Simulation summary

[r2SCAN+rVV10] ordered InSb0.75As0.25 (P-43m): solar absorptance αs (opaque) = 61 %, visible light transmission (VLT) through a 10 nm film = 34 %, ⟨ε2^inter⟩ (800–2500 nm) = 3.4
[r2SCAN meta-GGA] AlVTi2C (P4/mmm): solar absorptance αs (opaque) = 48 %, visible light transmission (VLT) through a 10 nm film = 18 %, width of the hyperbolic region = 0.00 eV, ⟨ε2^inter⟩ (800–2500 nm) = 28
[r2SCAN meta-GGA] GaPd6Ba2Sb (R-3m): solar absorptance αs (opaque) = 48 %, visible light transmission (VLT) through a 10 nm film = 29 %, width of the hyperbolic region = 0.00 eV, ⟨ε2^inter⟩ (800–2500 nm) = 29
[r2SCAN+rVV10] Y2PdSb2 (P63mc): solar absorptance αs (opaque) = 53 %, visible light transmission (VLT) through a 10 nm film = 29 %, width of the hyperbolic region = 0.00 eV, ⟨ε2^inter⟩ (800–2500 nm) = 13
[r2SCAN+rVV10] half-Heusler yttrium platinum bismuthide: solar absorptance αs (opaque) = 54 %, visible light transmission (VLT) through a 10 nm film = 20 %, ⟨ε2^inter⟩ (800–2500 nm) = 11
[r2SCAN meta-GGA] antiperovskite AlDy3C: solar absorptance αs (opaque) = 53 %, visible light transmission (VLT) through a 10 nm film = 24 %, ⟨ε2^inter⟩ (800–2500 nm) = 19
[r2SCAN meta-GGA] CrCa2H6 (Fm-3m): solar absorptance αs (opaque) = 86 %, visible light transmission (VLT) through a 10 nm film = 90 %, ⟨ε2^inter⟩ (800–2500 nm) = 0.46
[r2SCAN meta-GGA] Ga2BaH2 (P-3m1): solar absorptance αs (opaque) = 60 %, visible light transmission (VLT) through a 10 nm film = 39 %, width of the hyperbolic region = 0.00 eV, ⟨ε2^inter⟩ (800–2500 nm) = 9.3
[r2SCAN meta-GGA] MnCeH5 (Cmcm): solar absorptance αs (opaque) = 72 %, visible light transmission (VLT) through a 10 nm film = 64 %, width of the hyperbolic region = 0.00 eV, ⟨ε2^inter⟩ (800–2500 nm) = 11
[r2SCAN meta-GGA] YbMn2As2 (P-3m1): solar absorptance αs (opaque) = 65 %, visible light transmission (VLT) through a 10 nm film = 39 %, width of the hyperbolic region = 0.00 eV, ⟨ε2^inter⟩ (800–2500 nm) = 8.3
[r2SCAN meta-GGA] GaY5S5 (C2/m): solar absorptance αs (opaque) = 70 %, visible light transmission (VLT) through a 10 nm film = 64 %, width of the hyperbolic region = 0.00 eV, ⟨ε2^inter⟩ (800–2500 nm) = 11
[r2SCAN+rVV10] Sr2ZnBiSb (P21/m): solar absorptance αs (opaque) = 61 %, visible light transmission (VLT) through a 10 nm film = 30 %, width of the hyperbolic region = 0.00 eV, ⟨ε2^inter⟩ (800–2500 nm) = 4.0
[r2SCAN meta-GGA] Y2Ru3Sn5 (Ibam): solar absorptance αs (opaque) = 52 %, visible light transmission (VLT) through a 10 nm film = 25 %, width of the hyperbolic region = 0.00 eV, ⟨ε2^inter⟩ (800–2500 nm) = 24
[r2SCAN meta-GGA] Ti2Ge (P63/mmc): solar absorptance αs (opaque) = 43 %, visible light transmission (VLT) through a 10 nm film = 23 %, width of the hyperbolic region = 0.00 eV, ⟨ε2^inter⟩ (800–2500 nm) = 48
[r2SCAN meta-GGA] HfRu2Ge (Fm-3m): solar absorptance αs (opaque) = 50 %, visible light transmission (VLT) through a 10 nm film = 16 %, ⟨ε2^inter⟩ (800–2500 nm) = 8.6
[r2SCAN meta-GGA] TlSr(CO3)2 (C2/c): solar absorptance αs (opaque) = 82 %, visible light transmission (VLT) through a 10 nm film = 92 %, width of the hyperbolic region = 0.42 eV, ⟨ε2^inter⟩ (800–2500 nm) = 2.4
[r2SCAN meta-GGA] Sn3CaBa3 (Cmcm): solar absorptance αs (opaque) = 55 %, visible light transmission (VLT) through a 10 nm film = 28 %, width of the hyperbolic region = 0.00 eV, ⟨ε2^inter⟩ (800–2500 nm) = 11
[r2SCAN meta-GGA] Sn4In2Zn2Ba3 (P-3m1): solar absorptance αs (opaque) = 50 %, visible light transmission (VLT) through a 10 nm film = 23 %, width of the hyperbolic region = 0.00 eV, ⟨ε2^inter⟩ (800–2500 nm) = 15
[r2SCAN+rVV10] Sn2InSb (I-42d): solar absorptance αs (opaque) = 53 %, visible light transmission (VLT) through a 10 nm film = 26 %, width of the hyperbolic region = 0.00 eV, ⟨ε2^inter⟩ (800–2500 nm) = 16
[r2SCAN+rVV10] Ba3Sc2Bi4 (C2/m): solar absorptance αs (opaque) = 65 %, visible light transmission (VLT) through a 10 nm film = 40 %, width of the hyperbolic region = 0.00 eV, ⟨ε2^inter⟩ (800–2500 nm) = 4.8
[r2SCAN meta-GGA] Yb3Li4Ge2N6 (C2/m): solar absorptance αs (opaque) = 78 %, visible light transmission (VLT) through a 10 nm film = 80 %, width of the hyperbolic region = 0.00 eV, ⟨ε2^inter⟩ (800–2500 nm) = 5.9
[r2SCAN meta-GGA] TiCoAl (P63/mmc): solar absorptance αs (opaque) = 45 %, visible light transmission (VLT) through a 10 nm film = 16 %, width of the hyperbolic region = 0.00 eV, ⟨ε2^inter⟩ (800–2500 nm) = 29
[r2SCAN meta-GGA] V2MnIr (F-43m): solar absorptance αs (opaque) = 40 %, visible light transmission (VLT) through a 10 nm film = 10 %, ⟨ε2^inter⟩ (800–2500 nm) = 39
[r2SCAN meta-GGA] CZTSe (I-42m): solar absorptance αs (opaque) = 72 %, visible light transmission (VLT) through a 10 nm film = 61 %, width of the hyperbolic region = 0.00 eV, ⟨ε2^inter⟩ (800–2500 nm) = 5.3